Relaxed structures from a DFT study of these cases:
- a 2-atom Mg cluster on Ru(0001)
- a single Mg adatom on Ru(0001)
- a 3-atom Mg cluster on Ru(0001)
- a 4-atom Mg cluster on Ru(0001)
- a 5-atom Mg cluster on Ru(0001)
- a 6-atom Mg cluster on Ru(0001)

They can include metastable forms and reference structures, such as a clean host or a free molecule. Learned potentials proposed many of the starting structures, and made any amorphous part.

A slab (Mg4Ru64, net moment 1 μB), relaxed in r2SCAN+rVV10 with the first 32 atoms held:
68
Lattice="10.7864 0 0 5.3932 9.3413 0 0 0 24.9" pbc="T T F"
Ru 0 0 2
Ru 2.697 0 2
Ru 5.393 0 2
Ru 8.09 0 2
Ru 1.348 2.335 2
Ru 4.045 2.335 2
Ru 6.742 2.335 2
Ru 9.438 2.335 2
Ru 2.697 4.671 2
Ru 5.393 4.671 2
Ru 8.09 4.671 2
Ru 10.786 4.671 2
Ru 4.045 7.006 2
Ru 6.742 7.006 2
Ru 9.438 7.006 2
Ru 12.135 7.006 2
Ru 2.697 1.557 4.127
Ru 5.393 1.557 4.127
Ru 8.09 1.557 4.127
Ru 10.786 1.557 4.127
Ru 4.045 3.892 4.127
Ru 6.742 3.892 4.127
Ru 9.438 3.892 4.127
Ru 12.135 3.892 4.127
Ru 5.393 6.228 4.127
Ru 8.09 6.228 4.127
Ru 10.786 6.228 4.127
Ru 13.483 6.228 4.127
Ru 6.742 8.563 4.127
Ru 9.438 8.563 4.127
Ru 12.135 8.563 4.127
Ru 14.831 8.563 4.127
Ru 8.092 0.002 6.25
Ru 1.359 2.341 6.227
Ru 4.04 2.341 6.227
Ru 6.748 2.341 6.241
Ru 9.437 2.341 6.242
Ru 2.699 4.663 6.227
Ru 4.053 7.009 6.242
Ru 12.132 7.009 6.241
Ru 5.397 9.338 6.242
Ru 10.787 9.338 6.242
Ru 5.399 4.675 6.259
Ru 8.092 4.678 6.256
Ru 10.785 4.674 6.259
Ru 6.749 7.005 6.256
Ru 9.435 7.005 6.256
Ru 8.092 9.339 6.26
Ru 2.698 1.556 8.298
Ru 5.344 1.59 8.274
Ru 8.09 1.59 8.35
Ru 10.84 1.588 8.274
Ru 4.048 3.894 8.298
Ru 6.743 3.894 8.317
Ru 9.441 3.894 8.318
Ru 12.135 3.895 8.297
Ru 5.395 6.229 8.318
Ru 8.092 6.229 8.316
Ru 10.788 6.228 8.318
Ru 13.484 6.168 8.274
Ru 12.111 8.547 8.349
Ru 14.861 8.549 8.349
Ru 6.745 8.565 8.318
Ru 9.44 8.564 8.318
Mg 6.453 0.924 10.517
Mg 9.717 0.942 10.516
Mg 13.496 7.46 10.516
Mg 8.091 0.002 12.94

A slab (Mg4Ru64), relaxed in RPBE with the first 32 atoms held:
68
Lattice="10.9376 0 0 5.4688 9.4723 0 0 0 25.2491" pbc="T T F"
Ru 0 0 2.028
Ru 2.735 0 2.028
Ru 5.469 0 2.028
Ru 8.203 0 2.028
Ru 1.367 2.368 2.028
Ru 4.102 2.368 2.028
Ru 6.837 2.368 2.028
Ru 9.57 2.368 2.028
Ru 2.735 4.737 2.028
Ru 5.469 4.737 2.028
Ru 8.203 4.737 2.028
Ru 10.937 4.737 2.028
Ru 4.102 7.104 2.028
Ru 6.836 7.104 2.028
Ru 9.57 7.104 2.028
Ru 12.305 7.104 2.028
Ru 2.735 1.579 4.185
Ru 5.469 1.579 4.185
Ru 8.203 1.579 4.185
Ru 10.937 1.579 4.185
Ru 4.102 3.947 4.185
Ru 6.836 3.947 4.185
Ru 9.57 3.947 4.185
Ru 12.305 3.947 4.185
Ru 5.469 6.315 4.185
Ru 8.203 6.315 4.185
Ru 10.937 6.315 4.185
Ru 13.672 6.315 4.185
Ru 6.837 8.683 4.185
Ru 9.57 8.683 4.185
Ru 12.305 8.683 4.185
Ru 15.039 8.683 4.185
Ru 5.468 0.002 6.327
Ru 4.092 2.367 6.318
Ru 6.843 2.367 6.318
Ru 9.575 2.359 6.34
Ru 12.297 2.359 6.339
Ru 2.737 4.74 6.307
Ru 5.468 4.737 6.332
Ru 8.198 4.74 6.307
Ru 10.936 4.734 6.336
Ru 6.835 7.111 6.337
Ru 9.572 7.099 6.343
Ru 12.3 7.099 6.343
Ru 15.038 7.111 6.337
Ru 8.198 9.47 6.335
Ru 13.674 9.469 6.335
Ru -0.001 -0.001 6.353
Ru 2.741 1.583 8.424
Ru 5.468 1.649 8.388
Ru 8.195 1.583 8.424
Ru 10.937 1.589 8.435
Ru 4.086 3.941 8.412
Ru 6.849 3.941 8.412
Ru 9.499 3.926 8.412
Ru 12.374 3.926 8.411
Ru 5.468 6.318 8.417
Ru 8.155 6.28 8.416
Ru 13.717 6.28 8.416
Ru 6.84 8.673 8.432
Ru 15.033 8.673 8.432
Ru 10.937 6.289 8.478
Ru 9.548 8.7 8.454
Ru 12.325 8.701 8.454
Mg 10.938 4.336 10.639
Mg 5.464 0.328 10.655
Mg 9.334 7.127 10.7
Mg 12.539 7.13 10.7

A slab (Mg4Ru64), relaxed in PBEsol with the first 32 atoms held:
68
Lattice="10.7644 0 0 5.3822 9.3222 0 0 0 24.8492" pbc="T T F"
Ru 0 0 1.996
Ru 2.692 0 1.996
Ru 5.382 0 1.996
Ru 8.073 0 1.996
Ru 1.345 2.33 1.996
Ru 4.037 2.33 1.996
Ru 6.728 2.33 1.996
Ru 9.419 2.33 1.996
Ru 2.692 4.662 1.996
Ru 5.382 4.662 1.996
Ru 8.073 4.662 1.996
Ru 10.764 4.662 1.996
Ru 4.037 6.992 1.996
Ru 6.728 6.992 1.996
Ru 9.419 6.992 1.996
Ru 12.11 6.992 1.996
Ru 2.692 1.554 4.119
Ru 5.382 1.554 4.119
Ru 8.073 1.554 4.119
Ru 10.764 1.554 4.119
Ru 4.037 3.884 4.119
Ru 6.728 3.884 4.119
Ru 9.419 3.884 4.119
Ru 12.11 3.884 4.119
Ru 5.382 6.215 4.119
Ru 8.073 6.215 4.119
Ru 10.764 6.215 4.119
Ru 13.456 6.215 4.119
Ru 6.728 8.546 4.119
Ru 9.419 8.546 4.119
Ru 12.11 8.546 4.119
Ru 14.801 8.546 4.119
Ru 5.381 0.001 6.227
Ru 4.027 2.33 6.219
Ru 6.735 2.33 6.219
Ru 9.423 2.322 6.239
Ru 12.103 2.322 6.239
Ru 2.694 4.664 6.209
Ru 5.381 4.662 6.233
Ru 8.069 4.664 6.21
Ru 10.763 4.66 6.237
Ru 6.726 6.999 6.237
Ru 9.421 6.987 6.243
Ru 12.105 6.987 6.243
Ru 14.8 6.999 6.237
Ru 8.069 9.32 6.237
Ru 13.457 9.32 6.237
Ru 5.381 9.321 6.253
Ru 2.697 1.557 8.298
Ru 5.381 1.623 8.257
Ru 8.066 1.557 8.298
Ru 10.764 1.563 8.307
Ru 4.024 3.879 8.286
Ru 6.739 3.879 8.286
Ru 9.35 3.865 8.282
Ru 12.177 3.864 8.282
Ru 5.381 6.218 8.291
Ru 8.026 6.181 8.285
Ru 13.5 6.181 8.285
Ru 6.731 8.537 8.305
Ru 14.796 8.537 8.305
Ru 9.399 8.563 8.323
Ru 12.127 8.564 8.323
Ru 10.764 6.189 8.35
Mg 5.377 0.337 10.485
Mg 10.765 4.243 10.47
Mg 9.175 7.012 10.527
Mg 12.352 7.016 10.527

A slab (Mg4Ru64), relaxed in RPBE with the first 32 atoms held:
68
Lattice="10.9376 0 0 5.4688 9.4723 0 0 0 25.2491" pbc="T T F"
Ru 0 0 2.028
Ru 2.735 0 2.028
Ru 5.469 0 2.028
Ru 8.203 0 2.028
Ru 1.367 2.368 2.028
Ru 4.102 2.368 2.028
Ru 6.837 2.368 2.028
Ru 9.57 2.368 2.028
Ru 2.735 4.737 2.028
Ru 5.469 4.737 2.028
Ru 8.203 4.737 2.028
Ru 10.937 4.737 2.028
Ru 4.102 7.104 2.028
Ru 6.836 7.104 2.028
Ru 9.57 7.104 2.028
Ru 12.305 7.104 2.028
Ru 2.735 1.579 4.185
Ru 5.469 1.579 4.185
Ru 8.203 1.579 4.185
Ru 10.937 1.579 4.185
Ru 4.102 3.947 4.185
Ru 6.836 3.947 4.185
Ru 9.57 3.947 4.185
Ru 12.305 3.947 4.185
Ru 5.469 6.315 4.185
Ru 8.203 6.315 4.185
Ru 10.937 6.315 4.185
Ru 13.672 6.315 4.185
Ru 6.837 8.683 4.185
Ru 9.57 8.683 4.185
Ru 12.305 8.683 4.185
Ru 15.039 8.683 4.185
Ru 2.733 0.008 6.321
Ru 5.47 0.001 6.34
Ru 8.202 0.001 6.34
Ru 10.939 0.008 6.32
Ru 4.094 2.372 6.335
Ru 6.836 2.367 6.34
Ru 9.578 2.372 6.335
Ru 5.461 4.733 6.32
Ru 8.211 4.733 6.32
Ru 6.836 7.104 6.329
Ru 9.577 7.099 6.321
Ru 12.305 7.096 6.335
Ru 15.033 7.099 6.321
Ru 1.367 2.37 6.351
Ru 10.939 4.735 6.351
Ru 13.67 4.735 6.351
Ru 2.735 1.568 8.426
Ru 10.937 1.568 8.426
Ru 12.305 3.947 8.42
Ru 4.111 3.951 8.426
Ru 6.836 4.019 8.398
Ru 9.561 3.951 8.426
Ru 5.458 6.309 8.412
Ru 8.214 6.309 8.412
Ru 10.929 6.321 8.426
Ru 13.68 6.321 8.426
Ru 9.508 8.647 8.399
Ru 15.101 8.647 8.399
Ru 6.836 8.695 8.413
Ru 5.438 1.597 8.461
Ru 8.234 1.597 8.461
Ru 12.305 8.647 8.461
Mg 6.838 2.693 10.669
Mg 10.656 9.314 10.668
Mg 13.952 9.311 10.669
Mg 6.836 0.79 13.117

A slab (Mg4Ru64), relaxed in PBEsol with the first 32 atoms held:
68
Lattice="10.7644 0 0 5.3822 9.3222 0 0 0 24.8492" pbc="T T F"
Ru 0 0 1.996
Ru 2.692 0 1.996
Ru 5.382 0 1.996
Ru 8.073 0 1.996
Ru 1.345 2.33 1.996
Ru 4.037 2.33 1.996
Ru 6.728 2.33 1.996
Ru 9.419 2.33 1.996
Ru 2.692 4.662 1.996
Ru 5.382 4.662 1.996
Ru 8.073 4.662 1.996
Ru 10.764 4.662 1.996
Ru 4.037 6.992 1.996
Ru 6.728 6.992 1.996
Ru 9.419 6.992 1.996
Ru 12.11 6.992 1.996
Ru 2.692 1.554 4.119
Ru 5.382 1.554 4.119
Ru 8.073 1.554 4.119
Ru 10.764 1.554 4.119
Ru 4.037 3.884 4.119
Ru 6.728 3.884 4.119
Ru 9.419 3.884 4.119
Ru 12.11 3.884 4.119
Ru 5.382 6.215 4.119
Ru 8.073 6.215 4.119
Ru 10.764 6.215 4.119
Ru 13.456 6.215 4.119
Ru 6.728 8.546 4.119
Ru 9.419 8.546 4.119
Ru 12.11 8.546 4.119
Ru 14.801 8.546 4.119
Ru 2.69 0.008 6.221
Ru 5.383 0.001 6.241
Ru 8.072 0.001 6.241
Ru 10.765 0.008 6.221
Ru 4.029 2.335 6.236
Ru 6.728 2.329 6.241
Ru 9.426 2.335 6.236
Ru 5.375 4.658 6.221
Ru 8.081 4.658 6.221
Ru 6.728 6.992 6.23
Ru 9.426 6.987 6.221
Ru 12.11 6.983 6.236
Ru 14.794 6.987 6.221
Ru 12.11 2.333 6.251
Ru 10.767 4.66 6.251
Ru 13.453 4.66 6.251
Ru 2.692 1.543 8.298
Ru 10.763 1.543 8.299
Ru 5.351 1.573 8.331
Ru 8.104 1.572 8.332
Ru 4.046 3.889 8.298
Ru 9.409 3.888 8.299
Ru 12.11 3.884 8.292
Ru 6.727 3.957 8.269
Ru 5.372 6.209 8.286
Ru 8.084 6.209 8.286
Ru 10.756 6.221 8.298
Ru 13.464 6.221 8.299
Ru 9.356 8.509 8.27
Ru 12.11 8.509 8.331
Ru 14.864 8.509 8.27
Ru 6.728 8.559 8.286
Mg 6.731 2.656 10.491
Mg 10.485 9.167 10.49
Mg 13.732 9.163 10.49
Mg 6.727 0.784 12.894

A slab (Mg5Ru64), relaxed in r2SCAN+rVV10 with the first 32 atoms held:
69
Lattice="10.7864 0 0 5.3932 9.3413 0 0 0 24.9" pbc="T T F"
Ru 0 0 2
Ru 2.697 0 2
Ru 5.393 0 2
Ru 8.09 0 2
Ru 1.348 2.335 2
Ru 4.045 2.335 2
Ru 6.742 2.335 2
Ru 9.438 2.335 2
Ru 2.697 4.671 2
Ru 5.393 4.671 2
Ru 8.09 4.671 2
Ru 10.786 4.671 2
Ru 4.045 7.006 2
Ru 6.742 7.006 2
Ru 9.438 7.006 2
Ru 12.135 7.006 2
Ru 2.697 1.557 4.127
Ru 5.393 1.557 4.127
Ru 8.09 1.557 4.127
Ru 10.786 1.557 4.127
Ru 4.045 3.892 4.127
Ru 6.742 3.892 4.127
Ru 9.438 3.892 4.127
Ru 12.135 3.892 4.127
Ru 5.393 6.228 4.127
Ru 8.09 6.228 4.127
Ru 10.786 6.228 4.127
Ru 13.483 6.228 4.127
Ru 6.742 8.563 4.127
Ru 9.438 8.563 4.127
Ru 12.135 8.563 4.127
Ru 14.831 8.563 4.127
Ru 2.704 0.004 6.219
Ru 8.094 0.008 6.242
Ru 10.793 0.013 6.226
Ru 5.402 4.671 6.242
Ru 13.478 4.671 6.25
Ru 6.756 7.005 6.226
Ru 12.132 7.002 6.25
Ru 14.82 7 6.213
Ru 5.395 0.004 6.251
Ru 4.048 2.335 6.251
Ru 6.74 2.335 6.262
Ru 9.438 2.341 6.254
Ru 12.137 2.349 6.253
Ru 8.095 4.668 6.254
Ru 10.787 4.671 6.262
Ru 9.451 7.001 6.254
Ru 2.652 1.52 8.299
Ru 8.119 1.563 8.349
Ru 10.791 1.553 8.314
Ru 4.026 3.922 8.331
Ru 6.761 3.916 8.349
Ru 9.431 3.889 8.318
Ru 12.142 3.886 8.317
Ru 8.088 6.233 8.313
Ru 10.784 6.237 8.317
Ru 13.5 6.237 8.316
Ru 5.397 6.303 8.266
Ru 9.383 8.543 8.299
Ru 12.152 8.532 8.331
Ru 14.898 8.528 8.266
Ru 6.757 8.572 8.293
Ru 5.376 1.547 8.353
Mg 3.736 2.416 10.538
Mg 5.341 5.045 10.499
Mg 10.705 9.033 10.538
Mg 13.785 9.117 10.499
Mg 6.887 2.422 10.608

A slab (Mg5Ru64), relaxed in r2SCAN+rVV10 with the first 32 atoms held:
69
Lattice="10.7864 0 0 5.3932 9.3413 0 0 0 24.9" pbc="T T F"
Ru 0 0 2
Ru 2.697 0 2
Ru 5.393 0 2
Ru 8.09 0 2
Ru 1.348 2.335 2
Ru 4.045 2.335 2
Ru 6.742 2.335 2
Ru 9.438 2.335 2
Ru 2.697 4.671 2
Ru 5.393 4.671 2
Ru 8.09 4.671 2
Ru 10.786 4.671 2
Ru 4.045 7.006 2
Ru 6.742 7.006 2
Ru 9.438 7.006 2
Ru 12.135 7.006 2
Ru 2.697 1.557 4.127
Ru 5.393 1.557 4.127
Ru 8.09 1.557 4.127
Ru 10.786 1.557 4.127
Ru 4.045 3.892 4.127
Ru 6.742 3.892 4.127
Ru 9.438 3.892 4.127
Ru 12.135 3.892 4.127
Ru 5.393 6.228 4.127
Ru 8.09 6.228 4.127
Ru 10.786 6.228 4.127
Ru 13.483 6.228 4.127
Ru 6.742 8.563 4.127
Ru 9.438 8.563 4.127
Ru 12.135 8.563 4.127
Ru 14.831 8.563 4.127
Ru 5.391 0.006 6.229
Ru 8.095 0.005 6.234
Ru 6.742 2.342 6.246
Ru 2.701 4.667 6.229
Ru 5.399 4.668 6.246
Ru 8.092 4.673 6.226
Ru 10.793 4.668 6.23
Ru 4.051 7.009 6.235
Ru 9.439 7.014 6.23
Ru 12.126 7.001 6.194
Ru 0.007 0.005 6.264
Ru 2.694 0.004 6.271
Ru 1.35 2.332 6.271
Ru 4.047 2.337 6.266
Ru 9.444 2.334 6.257
Ru 6.743 7.012 6.256
Ru 5.378 1.533 8.343
Ru 8.117 1.532 8.336
Ru 2.691 1.554 8.329
Ru 10.787 1.559 8.332
Ru 4.016 3.892 8.343
Ru 6.772 3.91 8.346
Ru 9.472 3.921 8.297
Ru 12.14 3.898 8.31
Ru 8.131 6.243 8.297
Ru 10.781 6.225 8.281
Ru 5.386 6.264 8.337
Ru 13.435 6.254 8.257
Ru 12.134 8.509 8.257
Ru 6.743 8.563 8.332
Ru 9.446 8.565 8.31
Ru 14.825 8.559 8.327
Mg 6.802 0.397 10.509
Mg 3.748 5.697 10.509
Mg 5.251 3.032 10.602
Mg 8.399 3.025 10.553
Mg 6.823 5.755 10.553

A slab (Mg5Ru64), relaxed in r2SCAN+rVV10 with the first 32 atoms held:
69
Lattice="10.7864 0 0 5.3932 9.3413 0 0 0 24.9" pbc="T T F"
Ru 0 0 2
Ru 2.697 0 2
Ru 5.393 0 2
Ru 8.09 0 2
Ru 1.348 2.335 2
Ru 4.045 2.335 2
Ru 6.742 2.335 2
Ru 9.438 2.335 2
Ru 2.697 4.671 2
Ru 5.393 4.671 2
Ru 8.09 4.671 2
Ru 10.786 4.671 2
Ru 4.045 7.006 2
Ru 6.742 7.006 2
Ru 9.438 7.006 2
Ru 12.135 7.006 2
Ru 2.697 1.557 4.127
Ru 5.393 1.557 4.127
Ru 8.09 1.557 4.127
Ru 10.786 1.557 4.127
Ru 4.045 3.892 4.127
Ru 6.742 3.892 4.127
Ru 9.438 3.892 4.127
Ru 12.135 3.892 4.127
Ru 5.393 6.228 4.127
Ru 8.09 6.228 4.127
Ru 10.786 6.228 4.127
Ru 13.483 6.228 4.127
Ru 6.742 8.563 4.127
Ru 9.438 8.563 4.127
Ru 12.135 8.563 4.127
Ru 14.831 8.563 4.127
Ru 5.393 0.006 6.241
Ru 4.043 2.337 6.249
Ru 6.736 2.332 6.241
Ru 9.437 2.339 6.24
Ru 5.397 4.676 6.24
Ru 8.097 4.674 6.233
Ru 10.787 4.67 6.244
Ru 4.051 7.006 6.237
Ru 9.439 6.998 6.232
Ru 12.131 7.005 6.24
Ru 5.396 9.336 6.236
Ru 8.087 9.336 6.241
Ru 1.348 2.332 6.253
Ru 2.699 4.673 6.253
Ru 6.742 7.005 6.261
Ru 13.487 9.339 6.25
Ru 2.706 1.536 8.342
Ru 10.727 1.524 8.29
Ru 8.093 1.565 8.313
Ru 4.068 3.895 8.342
Ru 6.789 3.912 8.281
Ru 9.444 3.882 8.307
Ru 12.113 3.905 8.34
Ru 5.387 6.228 8.319
Ru 8.091 6.227 8.301
Ru 10.797 6.228 8.307
Ru 13.48 6.296 8.29
Ru 9.445 8.511 8.281
Ru 6.737 8.569 8.318
Ru 12.129 8.557 8.312
Ru 14.841 8.558 8.31
Ru 5.406 1.549 8.351
Mg 11.904 2.187 10.536
Mg 13.502 4.943 10.536
Mg 4.075 0.474 10.556
Mg 5.671 3.239 10.556
Mg 3.395 2.709 12.406

A slab (Mg5Ru64), relaxed in RPBE with the first 32 atoms held:
69
Lattice="10.9376 0 0 5.4688 9.4723 0 0 0 25.2491" pbc="T T F"
Ru 0 0 2.028
Ru 2.735 0 2.028
Ru 5.469 0 2.028
Ru 8.203 0 2.028
Ru 1.367 2.368 2.028
Ru 4.102 2.368 2.028
Ru 6.837 2.368 2.028
Ru 9.57 2.368 2.028
Ru 2.735 4.737 2.028
Ru 5.469 4.737 2.028
Ru 8.203 4.737 2.028
Ru 10.937 4.737 2.028
Ru 4.102 7.104 2.028
Ru 6.836 7.104 2.028
Ru 9.57 7.104 2.028
Ru 12.305 7.104 2.028
Ru 2.735 1.579 4.185
Ru 5.469 1.579 4.185
Ru 8.203 1.579 4.185
Ru 10.937 1.579 4.185
Ru 4.102 3.947 4.185
Ru 6.836 3.947 4.185
Ru 9.57 3.947 4.185
Ru 12.305 3.947 4.185
Ru 5.469 6.315 4.185
Ru 8.203 6.315 4.185
Ru 10.937 6.315 4.185
Ru 13.672 6.315 4.185
Ru 6.837 8.683 4.185
Ru 9.57 8.683 4.185
Ru 12.305 8.683 4.185
Ru 15.039 8.683 4.185
Ru 2.735 0 6.309
Ru 5.465 0.001 6.336
Ru 8.204 0.004 6.329
Ru 10.94 0.01 6.314
Ru 4.1 2.364 6.336
Ru 6.829 2.364 6.348
Ru 9.566 2.372 6.34
Ru 12.301 2.378 6.341
Ru 5.473 4.735 6.328
Ru 8.204 4.731 6.34
Ru 13.663 4.735 6.337
Ru 6.846 7.102 6.314
Ru 9.577 7.097 6.341
Ru 12.299 7.097 6.337
Ru 15.024 7.096 6.301
Ru 10.934 4.734 6.352
Ru 2.686 1.541 8.413
Ru 10.939 1.572 8.425
Ru 9.56 3.941 8.431
Ru 12.308 3.939 8.431
Ru 4.078 3.972 8.441
Ru 8.198 6.319 8.425
Ru 10.932 6.322 8.431
Ru 13.684 6.322 8.429
Ru 5.467 6.387 8.382
Ru 12.316 8.65 8.441
Ru 15.1 8.645 8.383
Ru 6.844 8.688 8.407
Ru 9.514 8.661 8.413
Ru 5.451 1.569 8.465
Ru 8.228 1.586 8.462
Ru 6.854 3.965 8.461
Mg 3.795 2.447 10.694
Mg 5.421 5.094 10.654
Mg 10.854 9.166 10.694
Mg 13.96 9.257 10.654
Mg 6.986 2.456 10.769

A slab (Mg5Ru64), relaxed in PBEsol with the first 32 atoms held:
69
Lattice="10.7644 0 0 5.3822 9.3222 0 0 0 24.8492" pbc="T T F"
Ru 0 0 1.996
Ru 2.692 0 1.996
Ru 5.382 0 1.996
Ru 8.073 0 1.996
Ru 1.345 2.33 1.996
Ru 4.037 2.33 1.996
Ru 6.728 2.33 1.996
Ru 9.419 2.33 1.996
Ru 2.692 4.662 1.996
Ru 5.382 4.662 1.996
Ru 8.073 4.662 1.996
Ru 10.764 4.662 1.996
Ru 4.037 6.992 1.996
Ru 6.728 6.992 1.996
Ru 9.419 6.992 1.996
Ru 12.11 6.992 1.996
Ru 2.692 1.554 4.119
Ru 5.382 1.554 4.119
Ru 8.073 1.554 4.119
Ru 10.764 1.554 4.119
Ru 4.037 3.884 4.119
Ru 6.728 3.884 4.119
Ru 9.419 3.884 4.119
Ru 12.11 3.884 4.119
Ru 5.382 6.215 4.119
Ru 8.073 6.215 4.119
Ru 10.764 6.215 4.119
Ru 13.456 6.215 4.119
Ru 6.728 8.546 4.119
Ru 9.419 8.546 4.119
Ru 12.11 8.546 4.119
Ru 14.801 8.546 4.119
Ru 2.691 0 6.211
Ru 5.379 0.001 6.237
Ru 8.073 0.004 6.229
Ru 10.767 0.01 6.216
Ru 4.036 2.327 6.237
Ru 6.721 2.326 6.248
Ru 9.415 2.334 6.241
Ru 12.106 2.34 6.241
Ru 5.386 4.659 6.228
Ru 8.074 4.656 6.241
Ru 13.447 4.66 6.238
Ru 6.738 6.99 6.216
Ru 9.425 6.984 6.241
Ru 12.105 6.985 6.238
Ru 14.787 6.983 6.203
Ru 10.761 4.659 6.252
Ru 2.643 1.516 8.283
Ru 5.363 1.543 8.337
Ru 10.765 1.548 8.299
Ru 8.097 1.559 8.33
Ru 4.016 3.908 8.312
Ru 6.744 3.903 8.33
Ru 9.41 3.88 8.304
Ru 12.112 3.877 8.304
Ru 8.069 6.218 8.299
Ru 10.759 6.22 8.304
Ru 13.466 6.221 8.305
Ru 5.382 6.284 8.252
Ru 9.363 8.523 8.283
Ru 12.121 8.515 8.312
Ru 14.86 8.51 8.252
Ru 6.736 8.55 8.283
Mg 3.721 2.409 10.522
Mg 5.331 5.026 10.484
Mg 10.677 9.008 10.522
Mg 13.749 9.101 10.484
Mg 6.874 2.416 10.591

A slab (Mg5Ru64), relaxed in RPBE with the first 32 atoms held:
69
Lattice="10.9376 0 0 5.4688 9.4723 0 0 0 25.2491" pbc="T T F"
Ru 0 0 2.028
Ru 2.735 0 2.028
Ru 5.469 0 2.028
Ru 8.203 0 2.028
Ru 1.367 2.368 2.028
Ru 4.102 2.368 2.028
Ru 6.837 2.368 2.028
Ru 9.57 2.368 2.028
Ru 2.735 4.737 2.028
Ru 5.469 4.737 2.028
Ru 8.203 4.737 2.028
Ru 10.937 4.737 2.028
Ru 4.102 7.104 2.028
Ru 6.836 7.104 2.028
Ru 9.57 7.104 2.028
Ru 12.305 7.104 2.028
Ru 2.735 1.579 4.185
Ru 5.469 1.579 4.185
Ru 8.203 1.579 4.185
Ru 10.937 1.579 4.185
Ru 4.102 3.947 4.185
Ru 6.836 3.947 4.185
Ru 9.57 3.947 4.185
Ru 12.305 3.947 4.185
Ru 5.469 6.315 4.185
Ru 8.203 6.315 4.185
Ru 10.937 6.315 4.185
Ru 13.672 6.315 4.185
Ru 6.837 8.683 4.185
Ru 9.57 8.683 4.185
Ru 12.305 8.683 4.185
Ru 15.039 8.683 4.185
Ru 5.469 0.006 6.328
Ru 1.366 2.365 6.34
Ru 4.101 2.369 6.333
Ru 6.831 2.365 6.329
Ru 9.57 2.372 6.327
Ru 2.736 4.739 6.34
Ru 5.474 4.742 6.326
Ru 8.211 4.74 6.322
Ru 10.938 4.736 6.331
Ru 4.107 7.104 6.324
Ru 6.836 7.104 6.348
Ru 9.571 7.096 6.322
Ru 12.301 7.103 6.327
Ru 5.472 9.467 6.324
Ru 8.201 9.465 6.327
Ru 13.676 9.47 6.337
Ru 10.878 1.548 8.406
Ru 8.208 1.589 8.425
Ru 9.575 3.936 8.421
Ru 6.882 3.965 8.398
Ru 5.462 6.316 8.431
Ru 8.203 6.315 8.414
Ru 10.949 6.316 8.421
Ru 13.669 6.382 8.406
Ru 9.578 8.634 8.398
Ru 6.831 8.689 8.431
Ru 12.299 8.674 8.425
Ru 15.05 8.677 8.422
Ru 2.744 1.556 8.452
Ru 5.484 1.57 8.465
Ru 4.126 3.95 8.452
Ru 12.279 3.962 8.454
Mg 4.117 0.519 10.714
Mg 12.114 2.216 10.693
Mg 5.711 3.279 10.714
Mg 13.71 4.978 10.693
Mg 3.442 2.749 12.663

A slab (Mg5Ru64), relaxed in PBEsol with the first 32 atoms held:
69
Lattice="10.7644 0 0 5.3822 9.3222 0 0 0 24.8492" pbc="T T F"
Ru 0 0 1.996
Ru 2.692 0 1.996
Ru 5.382 0 1.996
Ru 8.073 0 1.996
Ru 1.345 2.33 1.996
Ru 4.037 2.33 1.996
Ru 6.728 2.33 1.996
Ru 9.419 2.33 1.996
Ru 2.692 4.662 1.996
Ru 5.382 4.662 1.996
Ru 8.073 4.662 1.996
Ru 10.764 4.662 1.996
Ru 4.037 6.992 1.996
Ru 6.728 6.992 1.996
Ru 9.419 6.992 1.996
Ru 12.11 6.992 1.996
Ru 2.692 1.554 4.119
Ru 5.382 1.554 4.119
Ru 8.073 1.554 4.119
Ru 10.764 1.554 4.119
Ru 4.037 3.884 4.119
Ru 6.728 3.884 4.119
Ru 9.419 3.884 4.119
Ru 12.11 3.884 4.119
Ru 5.382 6.215 4.119
Ru 8.073 6.215 4.119
Ru 10.764 6.215 4.119
Ru 13.456 6.215 4.119
Ru 6.728 8.546 4.119
Ru 9.419 8.546 4.119
Ru 12.11 8.546 4.119
Ru 14.801 8.546 4.119
Ru 5.382 0.006 6.229
Ru 1.345 2.327 6.241
Ru 4.034 2.332 6.237
Ru 6.722 2.327 6.229
Ru 9.418 2.334 6.228
Ru 2.694 4.663 6.241
Ru 5.386 4.667 6.228
Ru 8.08 4.664 6.22
Ru 10.765 4.661 6.231
Ru 4.042 6.991 6.224
Ru 6.729 6.991 6.248
Ru 9.42 6.984 6.22
Ru 12.106 6.99 6.227
Ru 5.385 9.317 6.224
Ru 8.071 9.317 6.229
Ru 13.459 9.32 6.238
Ru 2.7 1.533 8.327
Ru 5.395 1.546 8.336
Ru 10.705 1.521 8.275
Ru 8.076 1.562 8.298
Ru 4.06 3.887 8.327
Ru 6.775 3.904 8.266
Ru 9.424 3.875 8.293
Ru 12.088 3.898 8.325
Ru 5.376 6.215 8.304
Ru 8.074 6.214 8.286
Ru 10.775 6.215 8.292
Ru 13.453 6.283 8.275
Ru 9.426 8.494 8.267
Ru 12.104 8.539 8.297
Ru 14.811 8.54 8.295
Ru 6.723 8.552 8.303
Mg 4.067 0.473 10.536
Mg 11.88 2.183 10.516
Mg 5.66 3.232 10.536
Mg 13.474 4.933 10.516
Mg 3.388 2.704 12.382
